First-principles data

1. barium lead hafnium sulfide (BaPb₂Hf₂S₇) [Cmc2₁, no. 36]: r2SCANh computed band gap 2.0 eV
2. BaSr(CN₂)₂ [R3̄m, no. 166]: HSEsol computed band gap 4.2 eV
3. TaW7 [Im-3m], (110) surface: r2SCAN surface energy 3.5 J/m²
4. Ta₂Co₅Rh intermetallic [P4/mmm, no. 123]: r2SCAN volume 12 Å³ per atom
5. hafnium silicide (Hf₂Si₃) [P4̄m2, no. 115]: r2SCAN mean surface energy of the equilibrium shape 1.11 J/m², share of the equilibrium shape on its main form of face 47 %, flatness of the equilibrium shape 1.29, elongation of the equilibrium shape 1, sphericity of the equilibrium shape 0.87, formation energy of a 5 nm particle -0.206 eV per atom
6. yttrium scandium germanide (Y₃Sc₂Ge₃) [P6₃/mcm, no. 193]: r2SCAN mean energy of a set of vacancies 2.02 eV
7. Cs₃VO₃(O₂) [P2₁2₁2₁, no. 19]: r2SCAN bulk modulus 27 GPa
8. La₁₀Mg₅Ga₂Ge₃O₂₉ [P1, no. 1]: r2SCAN+U density 6.52 g/cm³, energy above competing phases 35 meV/atom
9. LiBiSeI2 [P3m1], (0001) surface, another cut: r2SCAN+D4 (remark: may be polar) surface energy 0.2 J/m²
10. NbGa₃ intermetallic [I4/mmm, no. 139], (110) facet: r2SCAN work function 4.0 eV
11. lead lanthanum zirconium oxide (PbLa₂ZrO₇) [Imma, no. 74], v_O× center, O-rich growth conditions: r2SCAN defect formation energy 2.5 eV
12. potassium manganate(VII) [Pnma, no. 62], (110) facet, NM calculation: r2SCAN+U surface energy 0.2 J/m²